r²SCAN predicts that trirutile Al$_{2}$TeO$_{6}$ has a magnetic moment of 0.0 μB per atom.

r²SCANh gives LiRhSeS (No. 164) a magnetic moment of 0.0 μB per atom.